Formula  Symmetry  System  Functional  Remark  Result
WMo₃S₅Se₃  Cm  neutral missing selenium atom (site 2 of 3), 24-atom supercell  PBE+D3(BJ)  -  calculated energy of the lowest unoccupied state relative to the highest occupied state 0.186 eV
Janus SnSSe  P3m1  As substituting for Se, 16.7% As  LDA  -  calculated energy of the lowest unoccupied state relative to the highest occupied state 0.000 eV
Zn₂SSe  P3m1  neutral missing zinc atom (next to 1 S and 3 Se), 36-atom supercell  PBE0  doubtful: the step to a band edge, which was taken from another method's bands, may not hold here  calculated energy of the lowest unoccupied state relative to the highest occupied state 1.143 eV
ScZnInO₄  Imma  manganese substituting for scandium, 1 in every 4 substituted  PBE0  -  calculated energy of the lowest unoccupied state relative to the highest occupied state 2.849 eV; M_tot per cell 4 Bohr magnetons; max. atomic spin moment ms 3.801 Bohr magnetons
Al₆C₃N₂  R-3m  -  HSE06  -  calculated energy of the lowest unoccupied state relative to the highest occupied state 0.245 eV
GaAl₅As₆  P3m1  neutral missing arsenic atom (site 6 of 6), 36-atom supercell  HSE06  -  calculated energy of the lowest unoccupied state relative to the highest occupied state 0.000 eV
chalcopyrite CuAlSe₂  -  neutral antisite aluminum on the selenium sublattice, 32-atom supercell  PBE+D3(BJ)  -  calculated energy of the lowest unoccupied state relative to the highest occupied state 0.000 eV
GeBiSbSe₄  R3m  neutral native selenium interstitial, 28-atom supercell  HSEsol  -  calculated energy of the lowest unoccupied state relative to the highest occupied state 0.074 eV
TiRuIrAl  Cmm2  with +3.6% equibiaxial strain applied parallel to (110)  PBEsol  -  calculated energy of the lowest unoccupied state relative to the highest occupied state 0.000 eV
Mg2GeSiN4  Pc  neutral Ge-on-Mg antisite (site 2 of 2), 32-atom cell  HSE06  -  calculated energy of the lowest unoccupied state relative to the highest occupied state 2.645 eV
C  R-3m  -  HSEsol  -  calculated energy of the lowest unoccupied state relative to the highest occupied state 0.016 eV
Mo8S4AsTe11  P3m1  -  rVV10  -  calculated energy of the lowest unoccupied state relative to the highest occupied state 0.000 eV